When orthorhombic Ni₃TlS₄ (Fmm2) is calculated with DFT-r2SCAN, the enthalpy of formation is -0.42 eV/atom.
We ran r2SCAN+rVV10 on tetragonal SnZnLiNaS₄ (I-4) and found that its enthalpy of formation is -0.97 eV/atom.
We ran r2SCAN, for its lowest face on cubic AlTa₇C₈ (Fm-3m) and found that its surface energy is 1.64 J m⁻² and its electron work function is 3.62 eV.
When orthorhombic CoY₂Ca (Pnma) is calculated with DFT-r2SCAN, the mean atomic volume is 27.8 Å^3/atom.